We ran DFT (r2SCAN) on Ba2LaNb5O15 (space group P4/mbm) and found that its maximum ρλ over the transport axes is 88.2 ×10⁻¹⁶ Ω m².
When La3Co2Cu (space group P2_1/c) is calculated with DFT (r2SCAN), the maximum ρλ over the transport axes is 57.0 ×10⁻¹⁶ Ω m².
When LaMgAu2Zn (space group I-4m2) is calculated with DFT (r2SCAN), the maximum ρλ over the transport axes is 12.7 ×10⁻¹⁶ Ω m².
When ThZr2Sn (space group Cmcm) is calculated with DFT (r2SCAN), the maximum ρλ over the transport axes is 50.2 ×10⁻¹⁶ Ω m².
When Ta2Nb5Al (space group I4/mmm) is calculated with DFT (r2SCAN), the maximum ρλ over the transport axes is 11.8 ×10⁻¹⁶ Ω m².
When SrAu2Si2 (space group I4/mmm) is calculated with DFT (r2SCAN), the maximum ρλ over the transport axes is 20.1 ×10⁻¹⁶ Ω m².
We ran DFT (r2SCAN) on Y5HfZn6 (space group Immm) and found that its maximum ρλ over the transport axes is 26.1 ×10⁻¹⁶ Ω m² and its spin polarization P of the electric current is -12 %.
We ran DFT (r2SCAN) on Pd3Au2Zn (space group Cmmm) and found that its maximum ρλ over the transport axes is 18.6 ×10⁻¹⁶ Ω m².
We ran DFT (r2SCAN) on SrIrPdGaSn (space group P4/nmm) and found that its maximum ρλ over the transport axes is 22.9 ×10⁻¹⁶ Ω m².
When Sr6CuAg3 (space group P2_1/m) is calculated with DFT (r2SCAN), the maximum ρλ over the transport axes is 37.7 ×10⁻¹⁶ Ω m².
We ran DFT (r2SCAN) on Y2Nb4In3C3 (space group C2/c) and found that its maximum ρλ over the transport axes is 43.0 ×10⁻¹⁶ Ω m².
We ran DFT (r2SCAN) on Y3Pd4Sn4 (space group Immm) and found that its maximum ρλ over the transport axes is 23.7 ×10⁻¹⁶ Ω m².
When Y3Co2Ni7 (space group R-3m) is calculated with DFT (r2SCAN), the maximum ρλ over the transport axes is 24.3 ×10⁻¹⁶ Ω m² and the spin polarization P of the electric current is 47 %.
We ran DFT (r2SCAN) on NbPt12Zn3 (space group P4/mmm) and found that its maximum ρλ over the transport axes is 19.0 ×10⁻¹⁶ Ω m².
When Ba2Pt3In5 (space group Ibam) is calculated with DFT (r2SCAN), the maximum ρλ over the transport axes is 33.1 ×10⁻¹⁶ Ω m².
When Ti11Rh9Pt4 (space group Cmmm) is calculated with DFT (r2SCAN), the maximum ρλ over the transport axes is 49.0 ×10⁻¹⁶ Ω m² and the spin polarization P of the electric current is -5 %.
When Mg6PdPt2 (space group P-3m1) is calculated with DFT (r2SCAN), the maximum ρλ over the transport axes is 13.6 ×10⁻¹⁶ Ω m².
We ran DFT (r2SCAN) on Zr3PdPt2Zn2In (space group Amm2) and found that its maximum ρλ over the transport axes is 38.8 ×10⁻¹⁶ Ω m².
When La3Zn3Sn2 (space group Cmcm) is calculated with DFT (r2SCAN), the maximum ρλ over the transport axes is 57.1 ×10⁻¹⁶ Ω m².
When La2Ir3In5 (space group Cmc2_1) is calculated with DFT (r2SCAN), the maximum ρλ over the transport axes is 71.6 ×10⁻¹⁶ Ω m².
We ran DFT (r2SCAN) on YAu4Bi (space group P6/mmm) and found that its maximum ρλ over the transport axes is 15.0 ×10⁻¹⁶ Ω m².
When Ni2PtSn6 (space group P-31m) is calculated with DFT (r2SCAN), the maximum ρλ over the transport axes is 16.3 ×10⁻¹⁶ Ω m².
When ScCu8In3 (space group R3m) is calculated with DFT (r2SCAN), the maximum ρλ over the transport axes is 26.0 ×10⁻¹⁶ Ω m².
When Sc2CrC2 (space group C2/m) is calculated with DFT (r2SCAN), the maximum ρλ over the transport axes is 49.9 ×10⁻¹⁶ Ω m².